r2SCAN+rVV10 run on (3OH + H2O)/AlN(0001) with one adsorbate on each top-layer Al, Cl atom (bonded to B; accepting 2 H bonds from O; one of 3 alike) of intact adsorbed BCl3, coverage = 1.00/nm2 (remark: the slab has an unscreened polarization field; the surface is metastable, as it has a lower form; a bond of the surface opens) finished: bonded Cl–B distance = 1.91 Å, shortest H···acceptor distance among hydrogen bonds accepted from O = 2.15 Å, height relative to the topmost heavy atom of the surface before adsorption = 2.2 Å